When rubidium hexafluorotantalate (space group #225) is calculated with PBEsol, the lowest optical-branch frequency at the BZ center (negative for an imaginary mode) is 19.80 cm-1, the relative permittivity ε_r (electronic contribution, averaged over directions) is 1.709, the directionally averaged long-wavelength refractive index is 1.307 and the Δn (n_e − n_o) is 0.000.
When Fr2CuAgO4 (space group #38) ([100] axis strained uniaxially by +2%) is calculated with HSE06, the lowest optical-branch frequency at the BZ center (negative for an imaginary mode) is 38.37 cm-1.
When hexagonal WC (space group P-6m2) (+2.25% shear strain between [0001] and [11-20]) is calculated with r²SCAN, the lowest optical-branch frequency at the BZ center (negative for an imaginary mode) is 554.1 cm-1.
We ran PBEsol on ZnSbInS4 (space group #74) and found that its lowest optical-branch frequency at the BZ center (negative for an imaginary mode) is 32.60 cm-1, its direction-averaged lattice contribution to the thermal conductivity at 300 K is 2.799 W/m·K and its average κ_L at 300 K (isotopically pure) is 2.807 W/m·K.
When HfTaPt10 (space group #12) (-2% equibiaxial strain in (001)) is calculated with r²SCAN, the lowest optical-branch frequency at the BZ center (negative for an imaginary mode) is 69.69 cm-1.
When Co2Pt2IrAl (space group P4mm) is calculated with r²SCAN, the lowest optical-branch frequency at the BZ center (negative for an imaginary mode) is 75.48 cm-1.
We ran PBEsol on MoSi2-type AlAu2 and found that its lowest optical-branch frequency at the BZ center (negative for an imaginary mode) is 91.96 cm-1.
We ran r²SCAN on GaAl3As3Sb (space group #8) and found that its lowest optical-branch frequency at the BZ center (negative for an imaginary mode) is 61.40 cm-1.